First-principles data

We ran r²SCAN on the point defect Ge(In) in InGaAl2Sb4 (P-42m) (1 of 6 replaced) and found that its substitutional energy is 0.56 eV.

We ran r2SCAN+D4 on Sb substituting for S (site 1 of 3) in monoclinic Ga2S3 (Cc) (1 in 24) and found that its substitutional energy is 2.56 eV.

We ran r²SCAN on the point defect Au(Mg) in Mg2Cu3P (P6_3/mmc) (1 of 12 replaced) and found that its substitutional energy is 0.11 eV.

When the point defect W(Zr) in MgSc2Zr (P4/mmm) (1 of 8 replaced) is calculated with PET-MAD-S 1.6 (machine-learned potential), the substitutional energy is 0.98 eV.

When Pb substituting for Sn in stannite Cu2MnSnSe4 (I-42m) (1 in 4) is calculated with r2SCAN+rVV10 (remark: doubtful: it includes the strain energy of another functional's geometry), the substitutional energy is 0.50 eV.

We ran r2SCAN+D3(BJ)-ATM on B substituting for S in LaCu2Bi2S2O4 (C2/m) (1 in 8) and found that its substitutional energy is 2.59 eV.

When the point defect Be(As) in Sb2AsS2 (C2/m) (1 of 6 replaced) is calculated with r2SCAN+D3(BJ), the substitutional energy is 1.74 eV.

When the point defect Pt(Ag) in AgCN4H4 (P-1) (1 of 4 replaced) is calculated with LDA (remark: doubtful: it includes the strain energy of another functional's geometry), the substitutional energy is 1.39 eV.

We ran HSE06 on the point defect S(Te) in Sc7Te (Cmcm) (1 of 4 replaced) (remark: doubtful: it includes the strain energy of another functional's geometry) and found that its substitutional energy is -0.85 eV.

When the point defect Al(Ga) (site 1 of 2) in BaGa2O4 (Cc) (1 of 8 replaced) is calculated with r²SCAN, the substitutional energy is -2.90 eV.

When the point defect Tl(In) in Rh3In (I4/mmm) (1 of 8 replaced) is calculated with SOGGA (remark: doubtful: it includes the strain energy of another functional's geometry), the substitutional energy is 1.14 eV.

When the point defect Al(Sb) in Sb2Se2Te (R-3m) (1 of 26 replaced) is calculated with MS-B86bl (remark: doubtful: it includes the strain energy of another functional's geometry), the substitutional energy is -1.09 eV.

We ran HSE06 on the point defect Cl(S) (next to 3 In and 1 Mg) in MgMnIn4S8 (R3m) (1 of 16 replaced) (remark: not the ground state; doubtful: it includes the strain energy of another functional's geometry) and found that its substitutional energy is 0.33 eV.

We ran r²SCAN on the point defect Pb(In) (next to 2 Sb and 4 Se) in In2SbSe (P4/mmm) (1 of 16 replaced) (remark: doubtful) and found that its substitutional energy is 0.04 eV.

We ran rMS-RPBEl on the point defect Mo(Nb) in NbCu2 (P6/mmm) (1 of 12 replaced) (remark: doubtful: it includes the strain energy of another functional's geometry) and found that its substitutional energy is 0.94 eV.

When the point defect Ge(As) (next to 4 In) in In3Ga2As2Sb3 (R3m) (1 of 8 replaced) is calculated with LDA (remark: doubtful: it includes the strain energy of another functional's geometry), the substitutional energy is 0.74 eV.

When the point defect Re(Mg) in ringwoodite (Mg2SiO4) (1 of 8 replaced) is calculated with PBEsol, the substitutional energy is 6.96 eV.

When Pb substituting for Al (next to 6 Al and 6 Mn) in MnAl2 (Cmcm) (1 in 24) is calculated with HSE06 (remark: not the ground state; doubtful), the substitutional energy is 1.40 eV.

We ran PET-OMAD-S (machine-learned potential) on the point defect Te(Se) in Sc5Se4 (I4/m) (1 of 12 replaced) and found that its substitutional energy is 0.91 eV.

When Pt substituting for Pd (next to 3 Ge and 9 Pd) in Pd25Ge9 (P-3) (1 in 25) is calculated with r²SCAN, the substitutional energy is 0.16 eV.

We ran vdW-DF2 on the point defect Cu(Au) in Zr3Au2Al (Fd-3m) (1 of 8 replaced) (remark: doubtful: it includes the strain energy of another functional's geometry) and found that its substitutional energy is 0.39 eV.

We ran MACE-MPA-0+D3(BJ) (machine-learned potential) on the point defect Rh(W) in 2H-WS2 (P6_3/mmc) (1 of 8 replaced) and found that its substitutional energy is 2.24 eV.

When the point defect As(S) (site 1 of 3) in beta-In2S3 (1 of 24 replaced) is calculated with MACE-MPA-0 (machine-learned potential), the substitutional energy is 1.48 eV.

We ran LDA on In substituting for Mg in CaMg2Au2 (I4/mmm) (1 in 10) (remark: doubtful: it includes the strain energy of another functional's geometry) and found that its substitutional energy is 0.18 eV.